{"compound": "reaction Ru(dmbd)(CO)3* → Ru(CH3C(CH)C(CH2)CH3)(CO)3* + H* on Al/Ru-terminated RuAl(110)", "system": "dmbd: 2,3-dimethylbutadiene", "method": "RPBE//rev-vdW-DF2", "E_TS − E_IS, with the adsorbed reactant as initial state [eV]": 0.31, "TS energy vs. gas-phase reactant [eV]": -0.11}
{"compound": "reaction AlH(CH3)2* → Al(CH3)2* + H* on Al/Sc-terminated Al3Sc(111) precovered with 2.5 (MeCp) per nm²", "system": "cell cross-section 2.03 nm^2", "method": "rev-vdW-DF2", "remark": "this method missed its lab check on clean surfaces' barriers; the surface itself rearranges; the layer rearranges into a higher form than its reference, and a lower one may exist; may include a further rebuilding of the surface", "E_TS − E_IS, with the adsorbed reactant as initial state [eV]": 0.27, "reverse barrier height, E_b,rev, from products at infinite separation on the surface [eV]": 0.41, "TS energy vs. gas-phase reactant [eV]": -0.95}
{"compound": "CCHCHCHCO(ads) → CCHCHCHC(ads) + O(ads) on the Pt(111) surface", "method": "RPBE//rev-vdW-DF2", "E_TS − E_IS, with the adsorbed reactant as initial state [eV]": 2.28}
{"compound": "the reaction CH3CH2CH2* → CH3CHCH2* + H* on Al-terminated Ni2Al3(10-11)", "method": "r²SCAN+rVV10//rev-vdW-DF2", "remark": "the same calculation in rev-vdW-DF2 missed its lab check", "E_TS − E_IS, with the adsorbed reactant as initial state [eV]": 1.13}
{"compound": "reaction SiH3N(CH3)2* → N(CH3)2* + SiH3* on Si-terminated PtSi(011) (axes b < a < c) precovered with 3.8 CH3 per nm²", "system": "cell cross-section 1.58 nm^2", "method": "r²SCAN+rVV10//rev-vdW-DF2", "remark": "the same calculation in rev-vdW-DF2 missed its lab check on clean surfaces' barriers", "E_TS − E_IS, with the adsorbed reactant as initial state [eV]": 0.38, "ΔE_TS relative to the clean surface (gas-phase reference for both) [eV]": 0.28}
{"compound": "splitting of surface-bound HI into hydrogen and iodine adatoms on the (110) face of molybdenum precovered with 8.9 chlorine atoms per square nanometer", "system": "cell cross-section 1.12 nm^2", "method": "rev-vdW-DF2", "remark": "this method missed its lab check on clean surfaces' barriers; the layer rearranges into a higher form than its reference, and a lower one may exist; the barrier may be too low, as DFT didn't follow the whole path", "E_TS − E_IS, with the adsorbed reactant as initial state [eV]": 0.51, "reverse barrier height, E_b,rev, from products at infinite separation on the surface [eV]": 1.26, "TS energy vs. gas-phase reactant [eV]": 0.30}
{"compound": "HfH(NH)* → HfH* + NH* on Hf/N-terminated HfN(100)", "method": "rev-vdW-DF2", "remark": "this method missed its lab check", "E_TS − E_IS, with the adsorbed reactant as initial state [eV]": 2.37}
{"compound": "reaction Co(tmeda)* → Co(CH3N(CH2)CH2CH2N(CH3)CH3)* + H* on Co/Si-terminated CoSi2(110)", "system": "tmeda: tetramethylethylenediamine", "method": "RPBE//rev-vdW-DF2", "E_TS − E_IS, with the adsorbed reactant as initial state [eV]": 0.87}
{"compound": "reaction Al(CH3)* → Al* + CH3* on Al/Cu-terminated η2-CuAl(001) (axes b < c < a)", "method": "r²SCAN+rVV10//rev-vdW-DF2", "remark": "the same calculation in rev-vdW-DF2 missed its lab check", "E_TS − E_IS, with the adsorbed reactant as initial state [eV]": 0.43}
{"compound": "CH3C(O)2CC(O)O* dissociation into CH3C(O)O* and CC(O)O* on Rh(100)", "method": "r²SCAN+rVV10//rev-vdW-DF2", "remark": "the same calculation in rev-vdW-DF2 missed its lab check", "E_TS − E_IS, with the adsorbed reactant as initial state [eV]": 0.83}
{"compound": "the reaction CHNH2* → CHNH* + H* on Si-terminated Mo5Si3(110)", "method": "r²SCAN+rVV10//rev-vdW-DF2", "remark": "the same calculation in rev-vdW-DF2 missed its lab check", "E_TS − E_IS, with the adsorbed reactant as initial state [eV]": 1.40}
{"compound": "elementary step CHCCHCC* → CCCHCC* + H* on CoAl(110) (Al/Co termination, O precoverage 4.4 nm⁻²)", "system": "cell cross-section 0.91 nm^2", "method": "rev-vdW-DF2", "remark": "this method missed its lab check on clean surfaces' barriers; the layer rearranges into a lower form than its reference; counts from the reactant's rearranged layer", "E_TS − E_IS, with the adsorbed reactant as initial state [eV]": 0.61, "reverse barrier height, E_b,rev, from products at infinite separation on the surface [eV]": 0.98}
{"compound": "surface reaction WF6_ad → WF5_ad + F_ad on Si-terminated WSi2(112) (tetragonal phase) in the presence of 18.5 coadsorbed W per nm²", "system": "cell cross-section 1.24 nm^2", "method": "optB88-vdW//rev-vdW-DF2", "remark": "the same calculation in rev-vdW-DF2 missed its lab check on clean surfaces' barriers; an adsorbed state may be short-lived; it may split as it lands; the layer is metastable; only an estimate, as no saddle converged", "E_TS − E_IS, with the adsorbed reactant as initial state [eV]": 0.03}
{"compound": "Ti(CH3)Cl3* dissociation to Ti(CH3)Cl2* + Cl* on the (110) face of Al-terminated Al3Ti carrying 3.6 CH3CH(CH2)CH3 per nm²", "system": "cell cross-section 1.4 nm^2", "method": "r²SCAN+rVV10//rev-vdW-DF2", "remark": "the same calculation in rev-vdW-DF2 missed its lab check on clean surfaces' barriers; the barrier may be too high, as the path starts above the reactants' lowest state; DFT didn't follow the whole path", "E_TS − E_IS, with the adsorbed reactant as initial state [eV]": 1.01, "TS energy vs. gas-phase reactant [eV]": 0.46}
{"compound": "dissociation step *Ir(CH2CHCH2)(CO)3 → *Ir(CO)3 + *CH2CHCH2 on O/Ir(211) with 7.7 O atoms per nm² already on the surface", "system": "cell cross-section 1.82 nm^2", "method": "rev-vdW-DF2", "remark": "this method missed its lab check on clean surfaces' barriers; an adsorbed state may be short-lived; it may split as it lands; the barrier may be too high, as the path starts above the reactants' lowest state; a lower path may have been missed", "E_TS − E_IS, with the adsorbed reactant as initial state [eV]": 0.94}
{"compound": "transformation of surface-bound Mo(NH3)I2 into surface-bound Mo(NH2)(HI)I on the Mo/N-terminated (001) facet of β-phase Mo2N", "method": "optB88-vdW//rev-vdW-DF2", "remark": "the same calculation in rev-vdW-DF2 missed its lab check; the barrier may be far too high, as the path may not begin at the reactant's lowest pose; only an estimate, as no saddle converged", "E_TS − E_IS, with the adsorbed reactant as initial state [eV]": 2.48}
{"compound": "N2O* dissociation into NO* + N* on the Ru(0001) surface at an acac coverage of 2.5 nm⁻²", "system": "1.59 nm² cell, acac: acetylacetonate", "method": "r²SCAN+rVV10//rev-vdW-DF2", "remark": "the same calculation in rev-vdW-DF2 missed its lab check on clean surfaces' barriers", "E_TS − E_IS, with the adsorbed reactant as initial state [eV]": 0.36, "reverse barrier height, E_b,rev, from products at infinite separation on the surface [eV]": 2.00, "TS energy vs. gas-phase reactant [eV]": -1.30}
{"compound": "Si3H8* dissociation to SiH3SiH2SiH2* + H* over Si-precovered, Si-terminated NiSi2(111) (15.6 adatoms/nm²)", "system": "cell cross-section 1.15 nm^2", "method": "RPBE//rev-vdW-DF2", "remark": "the reactant is unbound in this method, so this means little", "E_TS − E_IS, with the adsorbed reactant as initial state [eV]": 0.92}
{"compound": "SiH3OCH3* → CH3O* + SiH3* on the Si-terminated HfSi(210) surface (b < c < a)", "method": "rev-vdW-DF2", "remark": "this method missed its lab check", "E_TS − E_IS, with the adsorbed reactant as initial state [eV]": 0.24, "TS energy vs. gas-phase reactant [eV]": -1.43}
{"compound": "elementary step Si2Cl6* → SiCl2SiCl3* + Cl* on C54-phase TiSi2(111) (Si termination) with Cl pre-adsorbed at 8.8 per nm²", "system": "cell cross-section 1.36 nm^2", "method": "rev-vdW-DF2", "remark": "this method missed its lab check on clean surfaces' barriers; the surface itself rearranges; the layer rearranges into a lower form than its reference; the layer has a lower arrangement that the search missed; counts from the reactant's rearranged layer; the search may have missed a lower arrangement of the layer; may include a further rebuilding of the surface", "E_TS − E_IS, with the adsorbed reactant as initial state [eV]": 1.86}
{"compound": "H loss from adsorbed Ni(CH2CHCH2)2 to give Ni(CH2CHCH2)(CH2CHCH)* and H* on the Ni/Si termination of NiSi(111) after preadsorption of 5.2 CH3/nm²", "system": "cell cross-section 1.16 nm^2", "method": "r²SCAN+rVV10//rev-vdW-DF2", "remark": "the same calculation in rev-vdW-DF2 missed its lab check on clean surfaces' barriers; the surface itself rearranges; the layer rearranges into a higher form than its reference, and a lower one may exist", "E_TS − E_IS, with the adsorbed reactant as initial state [eV]": 1.28, "TS energy vs. gas-phase reactant [eV]": 0.73}
{"compound": "SiIOH* → OH* + SiI* on Si-terminated tetragonal MoSi2(112)", "method": "RPBE//rev-vdW-DF2", "E_TS − E_IS, with the adsorbed reactant as initial state [eV]": 0.40}
{"compound": "decomposition of surface-bound IrF6 to surface-bound IrF5 and F on Si-terminated IrSi(011) (b < a < c) bearing an Si precoverage of 7.6 per nm²", "system": "cell cross-section 1.57 nm^2", "method": "optB88-vdW//rev-vdW-DF2", "remark": "the same calculation in rev-vdW-DF2 missed its lab check on clean surfaces' barriers; the surface itself rearranges; an adsorbed state may be short-lived; it may split as it lands; further bonds break past the saddle", "E_TS − E_IS, with the adsorbed reactant as initial state [eV]": 0.08}
{"compound": "the reaction Al(N(CH3)2)2(CH3O)* → Al(N(CH3)2)(CH3O)* + N(CH3)2* on Al-terminated D023-ZrAl3(110)", "method": "rev-vdW-DF2", "remark": "this method missed its lab check", "E_TS − E_IS, with the adsorbed reactant as initial state [eV]": 0.82, "TS energy vs. gas-phase reactant [eV]": -2.62}